First-principles data

Within DD-PBE0 on HSE06 geometries, In on Ga's site next to interstitial F in wurtzite GaN in P63mc (charge 0, spin 1/2, about C1 symmetry, nucleus: Ga with 4 N at 1.90 to 1.93 Å, 1.9 Å from the atom with the most spin) (remark: this charge is never the stable one; the isotropic part lacks core polarization) is found to have an isotropic ⁶⁹Ga hyperfine coupling a of -102 MHz and an axial ⁶⁹Ga hyperfine coupling b (A∥ = a + 2b) of 1.56 MHz.